Computed values

| crystal | system | method | remark | result |
|---|---|---|---|---|
| SiO2 (amorphous) with 2.1 × 10¹⁴ OSiMe3/cm² and 2.1 × 10¹⁴ OH/cm² | etch step (*O)3Si(OH) + HCl(g) → (*O)2SiCl(OH) + *OH (HCl breaking the Si-O back bond), scission of the 1.65 Å bond at the Si with starting Si-O bonds of 1.61, 1.61, 1.62 and 1.65 Å, in-plane cell area 1.45 nm² | HSE06-D3(BJ)//r2SCAN+rVV10 | not checked against measurements; one patch of a glass that a learned potential made; one site of one small amorphous model; the reference surface relaxed to a lower form | adsorption energy before reaction (negative if bound) -0.32 eV; reaction energy (from the separated reactants to the product) 1.51 eV; reaction energy (from the separated reactants to the product, at the best site found) -0.15 eV |
| (0001) face of beta-Si3N4 carrying 6.0 NH2 and 6.0 NH groups per square nanometer | etch step (*N)2ZrF2 + H2O(g) → (*N)ZrF2(OH) + *NH (H2O breaking the Zr-N back bond; once the site has reacted with 1 HF; Zr in place of the reacting Si atom; the site also has a dative bond to *NH; the site also has a dative bond to *NH2), in-plane cell area of 1.50 nm² | RPBE//r2SCAN+rVV10 | not checked against measurements | adsorption energy before reaction (negative if bound) -0.22 eV; reaction energy (from the separated reactants to the product) -0.48 eV |
| Si(100)(2×1)-Br, one Br atop each dimer atom | etch step (*Si)2SiBr2 + Br(g) → (*Si)SiBr3 + *Si• (Br• breaking the Si-Si back bond; once the site has reacted with 1 Br2), cell area 1.18 nm² | rev-vdW-DF2//r2SCAN+rVV10 | not checked against measurements; includes the strain of a crowded layer; its electronic state is in doubt; one ligand starts as a bridge to another atom; other bonds change too; without the halogen atom's spin-orbit coupling | adsorption energy before reaction (negative if bound) -0.52 eV |
| hydroxylated rutile SnO2(110) with terminal OH at 4.7 nm⁻² and bridging OH at 4.7 nm⁻² | reaction O-InMe2* + H2O → O-InMe(OH)* + CH4 (co-reactant's ligand exchange; following O-H* + InMe3 → O-InMe2* + CH4; the grafted In is bonded to one O and one OH of the surface), surface supercell of 1.29 nm² | r2SCAN+rVV10 | not checked against measurements; sensitive to the slab's thickness | adsorption energy before reaction (negative if bound) -0.77 eV; reaction energy (from the separated reactants to the separated products) -1.03 eV; reaction energy (from the separated reactants to the adsorbed products, before desorption) -1.19 eV; desorption energy of the gaseous product 0.16 eV |
| clean Ge(111)-(2×2) adatom reconstruction | reaction SiH3CH3(g) → SiH2CH3* + H* (dissociative adsorption; SiH2CH3 goes to the Ge rest atom and H to the Ge adatom) at an adatom and the nearest rest atom (bare Ge and bare Ge), surface supercell of 1.66 nm² | RPBE//r2SCAN+rVV10 | not checked against measurements | adsorption energy before reaction (negative if bound) 0.14 eV; reaction energy (from the separated reactants to the product) -0.18 eV |
| hydroxylated alpha-Al2O3 (0001) surface with 15.3 bridging OH groups per square nanometre | reaction O-H* + AlH3(NEtMe2) → O-AlH2(NEtMe2)* + H2 (first ligand exchange), surface supercell of 1.37 nm² | HSE06-D3(BJ)//r2SCAN+rVV10 | not checked against measurements | adsorption energy before reaction (negative if bound) -1.25 eV; reaction energy (from the separated reactants to the separated products) -1.34 eV; reaction energy (from the separated reactants to the separated products, at the best site found) -1.91 eV; reaction energy (from the separated reactants to the adsorbed products, before desorption) -1.46 eV; desorption energy of the gaseous product 0.12 eV |
| AlN(10-10), with one NH2 on each top Al and one H on each top N | reaction N-H* + AlCl3 → N-AlCl2* + HCl (first ligand exchange), 0.93 nm² cell | rev-vdW-DF2//r2SCAN+rVV10 | not checked against measurements | adsorption energy before reaction (negative if bound) -2.17 eV; reaction energy (from the separated reactants to the separated products) -0.87 eV; reaction energy (from the separated reactants to the separated products, at the best site found) -1.39 eV; reaction energy (from the separated reactants to the adsorbed products, before desorption) -2.01 eV; desorption energy of the gaseous product 1.13 eV |
| hydroxylated monoclinic HfO2(-111) with 2.3 terminal and 2.3 bridging OH/nm² | reaction O-H* + SiMe3(NMe2) → O-SiMe3* + HNMe2 (first ligand exchange), surface supercell of 1.31 nm² | r2SCAN+rVV10 | not checked against measurements | adsorption energy before reaction (negative if bound) -1.25 eV |